Compound	Space group	Case	Method	Remark	Result
Cr2Se2ClI	Pmm2	+3% biaxial strain in the (001) plane	GW (G0W0 from r2SCAN)	-	calculated energy gap 1.41 eV
O	C2/m	at p = 3 GPa	DFT-r2SCAN	doubtful	electron effective mass 1.38 mₑ